Calculated properties

formula  symmetry  system  theory  remark  result
otherwise clean Si(001)-(2×1) with a Ge top layer  -  reaction SiH2Cl* → SiH2* + Cl* (decomposition of an adsorbed fragment; the group's Cl moves to a surface Ge atom that is three or more bonds from its site, and its Si atom bonds to a surface Ge atom that is two bonds from its site) at the two atoms of one dimer (Ge-SiH2Cl and Ge-Cl), 2.36 nm² cell  r2SCAN+rVV10  not checked against measurements  reaction energy for forming the product at the most favourable site found -0.05 eV
dissociation of adsorbed AlHCl into AlCl* and H* on Al-terminated Al3Ti(110)  -  -  optB88-vdW//rev-vdW-DF2  the same calculation in rev-vdW-DF2 missed its lab check  forward activation barrier from the adsorbed reactant 0.37 eV
substitutional Ta at the Ni site 0.2 Å below the Al/Ni-terminated NiAl(110) surface  -  -  BEEF-vdW on rescaled rev-vdW-DF2 geometries  the same calculation in rev-vdW-DF2 missed its lab check on pure metals  energy to replace one nickel atom with tantalum, using solid tantalum and ferromagnetic solid nickel as reservoirs 2.10 eV; energy of the impurity at this site relative to the same kind of site 4.2 Å deep (negative means more stable here) -0.42 eV
gaseous AlMe(hfac)  -  name: (hexafluoroacetylacetonato)(methyl)aluminium  ωB97M-V//ωB97X-D3(BJ)  not checked against measurements  vertical ionization potential 7.38 eV; AIE 6.94 eV; vertical first electron affinity 0.89 eV
amorphous SiO2 with 4.1 OH per nm²  -  reaction [C4H12NSi]* + Mo(CO)6 → [C4H12NSi]Mo(CO)5* + CO at a full inhibitor layer of bis(dimethylamino)dimethylsilane (bound by SiMe2(NMe2)2 + H* → SiC4H12N* + C2H7N; 2.1 per nm²), less one molecule per cell,, 1.45 nm² cell, gas at 10 Pa  transition-state theory on ωB97M-V//r2SCAN+rVV10  not checked against measurements; an unconfirmed saddle; one patch of a glass that a learned potential made; the reference layer relaxed to a lower form; the slab has a lower form; with estimated vibrations  log10 of the net rate per site in s⁻¹ at 150 °C, ignoring competing reactions -13.2; log10 of the net rate per site in s⁻¹ at 250 °C, ignoring competing reactions -10.6; log10 of the net rate per site in s⁻¹ at 350 °C, ignoring competing reactions -8.9
Pt adatom on Ru(0001)  -  unreacted with the surface  DFT-PBEsol  the same calculation in r2SCAN+rVV10 missed its lab check; the program warned about an electronic state  Eb = E_slab + E_atom − E_slab+atom 5.83 eV
the reaction Ta(NH)I2* → TaI2* + NH* on N-terminated ε-TaN(10-11)  -  -  r2SCAN+rVV10//rev-vdW-DF2  this method puts whole depositions too far uphill  reaction energy at infinite separation of the adsorbed species 0.51 eV
the gas-phase reaction BH2(iPr) → BH2 + iPr  -  -  PBE0-D3(BJ)  not checked against measurements  ΔH_diss(298 K) of the bond 398.8 kJ mol⁻¹; reaction entropy at a temperature of 298 K and a pressure of 1 bar 173 J/(mol K)
bare W(110) versus amorphous Si3N4 with 4.3 NH2 and 4.3 NH per nm²  -  initial uptake of HfCl4 after the inhibitor acetylacetone (enol) (100 Pa; a full layer wherever it stays), precursor at 10 Pa  transition-state theory on r2SCAN+rVV10 (no better than guessing on published processes)  this method missed its lab check on sticking probabilities; first steps on ideal surfaces, not a film's selectivity; one patch of a glass that a learned potential made; the limits are for a further step that takes 1 s or no time; the slab has a lower form; this approach missed its lab check on selectivity; uptake on Si3N4 may be too high; uptake on W(110) is rough  lower bound on the base-10 logarithm of the uptake rate on W(110) relative to Si3N4 at 150 °C -16.3; lower bound on the base-10 logarithm of the uptake rate on W(110) relative to Si3N4 at 250 °C -16.6; lower bound on the base-10 logarithm of the uptake rate on W(110) relative to Si3N4 at 350 °C -16.8; maximum log10 ratio of uptake rates, W(110) over Si3N4, at 150 °C (upper bound) -9.5; maximum log10 ratio of uptake rates, W(110) over Si3N4, at 250 °C (upper bound) -8.6; maximum log10 ratio of uptake rates, W(110) over Si3N4, at 350 °C (upper bound) -7.9
the gas-phase reaction SnH3(NiPr2) → SnH4 + iPrN=CMe2  -  -  CCSD(T)//PBE0-D3(BJ)  not checked against measurements  HTS − H_reactants at 298 K, single step 242.5 kJ mol⁻¹
amorphous indium gallium zinc oxide with an atomic ratio of In:Ga:Zn = 3:1:1  -  O atom (bonded to 3 In and 1 Ga; 3.93 Å from the defect) at an O vacancy holding one H (charge -1; as H on metal; the missing O was bonded to 2 In and 2 Zn; nearest metals Ga at 1.6 Å, In at 1.6 Å, Zn at 2.1 Å, Ga at 3.2 Å and Zn at 3.4 Å)  LAK on r2SCAN geometries  such values missed their lab check; a learned potential made the glass; it may ionize in a larger cell; metals trap two of the electrons, and in HSE06 such forms are almost never as stable as charge +1  ¹⁷O quadrupole coupling C_Q (eQV_zz/h) 1.49 MHz
lone Ru adatom on 1.5% biaxially compressed Ta(110)  -  -  transition-state theory on r2SCAN+rVV10  not checked against measurements  jump rate per path along the easiest diffusion direction at 25 °C 20 s⁻¹; jump rate per path along the easiest diffusion direction at 100 °C 3200 s⁻¹; jump rate per path along the easiest diffusion direction at 250 °C 1e+06 s⁻¹; jump rate per path along the easiest diffusion direction at 400 °C 2.5e+07 s⁻¹
gaseous S(O)H2  -  name: dihydridooxosulfur  CCSD(T)//ωB97X-D3(BJ)  -  vertical ionization potential 10.26 eV
antipolar Pbca-HfO2 with 3.12% of the host cations replaced by magnesium and 1.56% of the oxygen sites left vacant to compensate  -  clamped to the polar phase's (111) plane at +2% biaxial strain, in its own lowest orientation, one quasi-random Hf31MgO63 cell  DFT-r2SCAN  not checked against measurements  energy above the polar Pca2_1 film 0.2 meV per formula unit
gas-phase EI fragmentation MoOFCl + e⁻ → [MoOF]⁺ + Cl + 2e⁻  -  -  CCSD(T)//ωB97X-D3(BJ)  not checked against measurements; some of this molecule's thresholds have a large triples correction  thermodynamic threshold (T = 0 K) 12.82 eV
AlMe2Cl adsorbed on graphite(0001)  -  coverage 0.77 per nm², intact  RPBE-D3//r2SCAN+rVV10  not checked against measurements; counts from the monomer, though the vapour can be largely dimers  Ead (negative values indicate attraction to the surface) -0.51 eV
gas-phase dissociative ionization e⁻ + Zr(NMe2)4 → Zr(NMe2)3 + NMe2⁺ + 2 e⁻  -  -  r2SCAN-D4//ωB97X-D3(BJ)  not checked against measurements; a ground state's spin is unsure; the ion is taken intact, though it has a lower isomer  thermodynamic threshold (T = 0 K) 12.12 eV
Zr-doped polar orthorhombic HfO2 (Pca2₁) with Zr on 25% of cation sites  -  stress-free, one quasi-random Hf24Zr8O64 cell  r2SCAN+rVV10  -  mean Zr charge state from Bader partitioning, positive for electron loss 2.69 e; mean Hf charge state from Bader partitioning, positive for electron loss 2.73 e; mean O charge state from Bader partitioning, positive for electron loss -1.36 e
NiSi  Pnma  free-standing 0.77 nm thick (100) film, 12 atomic layers, both faces Si-terminated and cut 0.87 Å above the next Ni layer, with 5.4 F atoms/nm² adsorbed in an ordered layer on the top face, 300 K, current along [001]  DFT-r2SCAN  not checked against measurements  conductance per unit width in the ballistic limit 4.22 G₀/nm; G_ballistic/A 0.426 ×10¹⁵ S/m²; ratio of ballistic conductance per cross-sectional area to that of the bulk 0.848; σ/σ_bulk in the constant relaxation time approximation with τ = τ_bulk 0.402; ballistic conductance normalised by that of the bare film for the same transport direction 1.07
molecular N2 interstitial defect in a-InGaZnO4 cooled at a rate of 3 K ps⁻¹  -  Fermi level at the conduction band minimum, against N2 gas  DD-PBE0  a learned potential made the glass; not checked against measurements; without dispersion  s.d. of the q = 0 defect formation energy (DFE) among sites next to voids 0.25 eV
amorphous Cu80C20  -  melt-quenched  DFT-PBEsol  some light atoms bonded to each other; not fully relaxed; a learned potential made the glass  electronic density of states at the Fermi energy 0.27 states/(eV atom)
cubic gallium phosphide  -  gallium–phosphorus divacancy, charge +2, spin 1, about Cs symmetry, nucleus: P with 3 Ga at 2.35 to 2.36 Å, 3.67 Å from the atom with the most spin, mean of 2 alike  DFT-HSE06  the isotropic part lacks core polarization  smallest-magnitude principal value of the ³¹P hyperfine tensor 181 MHz; intermediate-magnitude principal value of the ³¹P hyperfine tensor 183 MHz; largest-magnitude principal value of the ³¹P hyperfine tensor 392 MHz
aminated m-HfO2(001) with 3.8 bridging NH2/nm² and 3.8 bridging OH/nm²  -  C atom (bonded to 2 C and N) of intact adsorbed aniline, coverage 0.95 per nm²  PBEsol ΔSCF on r2SCAN+rVV10 geometries  not checked against measurements; the surface is metastable, as it has a lower form  C 1s binding energy shift vs. C bound to N and 2 C in gaseous aniline -0.75 eV
Si(100)(2×1) with two Cl atoms per dimer (one on each Si)  -  etch step (*Si)2(*SiCl)SiCl + MeOH(g) → (*Si)2(*SiCl)Si(OCH3) + HCl(g) (MeOH replacing Cl), 1.18 nm² cell  HSE06-D3(BJ)//r2SCAN+rVV10 with a CCSD(T) cluster correction  r2SCAN+rVV10 missed its lab check on barriers  intrinsic activation barrier (referenced to the adsorbed reactants) 0.66 eV; TS energy relative to isolated reactants 0.49 eV; activation energy of the reverse reaction starting from the adsorbed products 0.37 eV; overall reaction barrier, taken as the greatest climb from any state to a later one on the energy profile including desorption 0.66 eV